Calculated properties

compound  system  method  average length of the stretching bonds [Å]
alpha-cristobalite SiO2 (101) surface carrying 4.9 × 10¹⁴ single silanols/cm²  band of the symmetric Si-C stretch of CH3 bonded to Si (mixed with the symmetric Si-O stretch of O bonded to two Si; one mode per cell) at the reacting site before the step O-SiMe3* + SiCl4 → O-SiCl3* + SiMe3Cl (earlier: SiMe3(NMe2) binds at O-H and loses NMe2 as HNMe2), 1.6 nm² supercell  rev-vdW-DF2  1.871